Formula, Symmetry, System, Method, Result
BN, F-43m, +1.2% uniaxial strain along [001], PBEsol, lowest ω_opt(Γ) (< 0 if imaginary) 1036 1/cm
Fr5CuO2Po, P4/mmm, uniaxial strain ∥ [110]: +1.5%, PBEsol, E_strained − E_unstrained 0.491 meV/atom; uniaxial tensile stress (negative in compression) 0.275 GPa